gas-phase reaction [Zn(NEtMe)2]2 → 2 Zn(NEtMe)2 by a collision-limit estimate on ωB97M-V//PBE0-D3(BJ) (remark: not checked against measurements) => common logarithm of an upper bound on the high-pressure-limit rate constant in s⁻¹ at 200 °C 3.0, common logarithm of an upper bound on the high-pressure-limit rate constant in s⁻¹ at 300 °C 6.1, common logarithm of an upper bound on the high-pressure-limit rate constant in s⁻¹ at 400 °C 8.2
gas-phase reaction [Ge(OiPr)2]2 → 2 Ge(OiPr)2 by a collision-limit estimate on r²SCAN-D4//PBE0-D3(BJ) (remark: not checked against measurements; at the collision or kT/h limit) => common logarithm of an upper bound on the high-pressure-limit rate constant in s⁻¹ at 400 °C 13.1
gas-phase reaction BiH2(SiMe3) → BiH2 + SiMe3 by a collision-limit estimate on ωB97M-V//PBE0-D3(BJ) (remark: not checked against measurements) => common logarithm of an upper bound on the high-pressure-limit rate constant in s⁻¹ at 200 °C -7.7, common logarithm of an upper bound on the high-pressure-limit rate constant in s⁻¹ at 300 °C -3.2, common logarithm of an upper bound on the high-pressure-limit rate constant in s⁻¹ at 400 °C -0.2
gas-phase reaction Ga(iBu)3 → Ga(iBu)2 + iBu by a collision-limit estimate on ωB97M-V//PBE0-D3(BJ) (remark: not checked against measurements) => common logarithm of an upper bound on the high-pressure-limit rate constant in s⁻¹ at 200 °C -12.3, common logarithm of an upper bound on the high-pressure-limit rate constant in s⁻¹ at 300 °C -6.3, common logarithm of an upper bound on the high-pressure-limit rate constant in s⁻¹ at 400 °C -2.1
the gas-phase reaction GeMe3(NiPr2) → GeMe3 + NiPr2 by a collision-limit estimate on ωB97M-V//PBE0-D3(BJ) (remark: not checked against measurements) => common logarithm of an upper bound on the high-pressure-limit rate constant in s⁻¹ at 200 °C -13.3, common logarithm of an upper bound on the high-pressure-limit rate constant in s⁻¹ at 300 °C -7.5, common logarithm of an upper bound on the high-pressure-limit rate constant in s⁻¹ at 400 °C -3.4
gas-phase reaction Pt(nacnac)2 → Pt(nacnac) + nacnac, nacnac: N,N'-dimethyl-2,4-pentanediiminato by a collision-limit estimate on PBE0-D3(BJ) (remark: not checked against measurements) => common logarithm of an upper bound on the high-pressure-limit rate constant in s⁻¹ at 200 °C -20.1, common logarithm of an upper bound on the high-pressure-limit rate constant in s⁻¹ at 300 °C -12.5, common logarithm of an upper bound on the high-pressure-limit rate constant in s⁻¹ at 400 °C -7.1
gas-phase reaction Co(CO)4 → Co(CO)3 + CO by a collision-limit estimate on PBE0-D3(BJ) (remark: not checked against measurements) => common logarithm of an upper bound on the high-pressure-limit rate constant in s⁻¹ at 200 °C 4.1, common logarithm of an upper bound on the high-pressure-limit rate constant in s⁻¹ at 300 °C 6.4, common logarithm of an upper bound on the high-pressure-limit rate constant in s⁻¹ at 400 °C 8.1
gas-phase reaction [Y(OEt)3]2 → 2 Y(OEt)3 by a collision-limit estimate on ωB97M(2)//PBE0-D3(BJ) (remark: not checked against measurements) => common logarithm of an upper bound on the high-pressure-limit rate constant in s⁻¹ at 200 °C -7.1, common logarithm of an upper bound on the high-pressure-limit rate constant in s⁻¹ at 300 °C -1.7, common logarithm of an upper bound on the high-pressure-limit rate constant in s⁻¹ at 400 °C 2.0